Calculated properties

o-Zr₃N₄ by DFT-LDA (remark: doubtful: it includes the strain energy of another functional's geometry) -> formation energy -1.93 eV/atom